Computed values

Compound & Symmetry & System & Theory & Result \\
\hline
trigonal SrMg$_2$F$_6$ & P-31m, no. 162 & - & vdW-DF3-opt2 & volume 13.8 Å³ per atom \\
cubic lithium tetraselenophosphate & P-43m, no. 215 & - & GGA-PBEsol & lowest optical phonon at the zone centre (negative if imaginary) 50.22 cm⁻¹; mean electronic relative permittivity 3.210; long-wavelength refractive index (mean over directions) 1.792; birefringence (extraordinary less ordinary index) 0.000 \\
BiVO4 & I41/a & on the lattice of YVO4 & HSEsol & lowest optical phonon at the zone centre (negative if imaginary) 96.66 cm⁻¹ \\
monoclinic ordered AlSiAs$_{0.25}$P$_{0.75}$ & Cm, no. 8 & - & r²SCAN & density 2.570 g/cm³; mean distance to the nearest neighbour 2.348 Å; lattice constant a 20.32 Å; lattice constant b 3.887 Å; lattice constant c 6.727 Å; β of the conventional cell 109.3 ° \\